Calculated properties

Q: What does r2SCAN-D4//ωB97X-D3(BJ) give for the gas-phase ion-pair formation e⁻ + GeF4(OMe2) → GeF4⁻ + Me2O⁺ + e⁻ (remark: not checked against measurements)?
A: The Eth (thermochemical, 0 K) is 8.41 eV.

Task: estimate the CCSD(T)//ωB97X-D3(BJ) result for the electron-impact fragmentation of TiCl(NH2)3 gas into the cation Ti(NH2)3⁺ and the atomic anion Cl⁻ (remark: not checked against measurements; some of this molecule's thresholds have a large triples correction).
Answer: Eth (thermochemical, 0 K) 7.50 eV